yttrium scandium nitride YSc2N3 in Cmcm, No. 63, -2.25% uniaxial strain along [010], other dimensions held
functional: DFT-LDA
mean electron effective mass: 0.33 electron masses

HfSi5C6 in P3m1, No. 156
functional: SCAN
mean electron effective mass: 0.99 electron masses

lead hafnium titanium oxide Pb3HfTi2O9 in P4mm, No. 99
functional: r2SCAN meta-GGA
remark: doubtful: it relaxed to a cell whose proportions differ from the given one's by over 8%
mean electron effective mass: 0.90 electron masses

Si2CN4 in Aea2, No. 41, +2.4% biaxial strain in the (001) plane
functional: DFT (PBE)
remark: doubtful
mean electron effective mass: 1.12 electron masses

yttrium lutetium scandium oxide YLu2ScO6 in R3, No. 146, -0.5% biaxial strain in the (11-20) plane
functional: DFT (PBEsol)
mean electron effective mass: 0.51 electron masses

indium aluminum phosphide InAlP2 in R3m, No. 160, -2.4% uniaxial strain along [11-20]
functional: DFT-LDA
mean electron effective mass: 0.36 electron masses

InGe2SbS5, sheet, +1.2% biaxial strain in its plane
functional: DFT (PBE)
mean electron effective mass: 0.23 electron masses

lanthanum scandium oxide La3ScO6 in P3m1, No. 156
functional: DFT (PBE)
mean electron effective mass: 1.55 electron masses

tungsten molybdenum selenide WMoSe4 in P-6m2, No. 187, -1% biaxial strain in the (0001) plane
functional: GLLB-SC
mean electron effective mass: 0.47 electron masses

InAl2Sb3 in P3m1
functional: PBE+D4
mean electron effective mass: 0.04 electron masses

HfGeSi2O8 in P3m1
functional: r2SCAN+rVV10
mean electron effective mass: 0.66 electron masses

2H-PbI2 in P-3m1, -3.6% biaxial strain in the (0001) plane, other dimensions held
functional: DFT-LDA
mean electron effective mass: 0.26 electron masses